Simulation summary

With r2SCAN, we obtain for Zr<sub>5</sub>HfN<sub>5</sub> in C2/m, monoclinic a surface formation energy of the most favourable termination of the easiest face at the N-rich extreme of 1.58 J/m^2 and an electron work function for the energetically most favorable surface orientation and termination in the nitrogen-rich limit of 2.83 eV.
With r2SCAN, we obtain for MgHf3N4 in Pm-3m a surface formation energy of the most favourable termination of the easiest face at the N-rich extreme of 1.53 J/m^2 and an electron work function for the energetically most favorable surface orientation and termination in the nitrogen-rich limit of 2.19 eV.
Calculations on Zr<sub>2</sub>ScN<sub>2</sub> in Immm, orthorhombic with r2SCAN yield a surface formation energy of the most favourable termination of the easiest face at the N-rich extreme of 1.46 J/m^2 and an electron work function for the energetically most favorable surface orientation and termination in the nitrogen-rich limit of 2.90 eV.
With r2SCAN, we obtain for Hf<sub>3</sub>InN<sub>2</sub> in P6<sub>3</sub>/mmc, hexagonal a surface formation energy of the most favourable termination of the easiest face at the N-rich extreme of 1.69 J/m^2.
Calculations on Ti<sub>8</sub>N<sub>5</sub> in P-4m2, tetragonal with r2SCAN yield a surface formation energy of the most favourable termination of the easiest face at the N-rich extreme of 1.65 J/m^2.
With r2SCAN, we obtain for Ti<sub>3</sub>SiN<sub>2</sub> in P6<sub>3</sub>/mmc, hexagonal a surface formation energy of the most favourable termination of the easiest face at the N-rich extreme of 1.63 J/m^2 and an electron work function for the energetically most favorable surface orientation and termination in the nitrogen-rich limit of 3.36 eV.
Calculations on Zr<sub>3</sub>HfN<sub>2</sub> in P-3m1, trigonal with r2SCAN yield a surface formation energy of the most favourable termination of the easiest face at the N-rich extreme of 1.62 J/m^2 and an electron work function for the energetically most favorable surface orientation and termination in the nitrogen-rich limit of 3.47 eV.
Calculations on Hf<sub>4</sub>BN<sub>3</sub> in Pm-3m, cubic with r2SCAN yield a surface formation energy of the most favourable termination of the easiest face at the N-rich extreme of 1.65 J/m^2 and an electron work function for the energetically most favorable surface orientation and termination in the nitrogen-rich limit of 2.20 eV.